Calculated properties

Within HSE06 ΔSCF on r2SCAN+rVV10 geometries, a C atom (in C12H15HfO; bonded to H, 2 C and Hf; one of 8 alike) of the adsorbed product of the step O-Hf(MeCp)2(OMe)* + H2O + H2O → O-Hf(MeCp)2(OH)* + MeOH + H2O (earlier: Hf(MeCp)2Me(OMe) binds at O-H and loses Me as CH4) on (101) surface of α-cristobalite SiO2 with a single-silanol density of 4.9 nm⁻² (coverage = 0.61/nm2) (remark: not checked against measurements; the product may have lower forms) is found to have a core-level C 1s binding-energy shift (relative to C bonded to H, 2 C and Hf in gaseous Hf(MeCp)2Me(OMe), 1.42, 1.42 and 2.50 Å from its heavy neighbours) of 0.49 eV.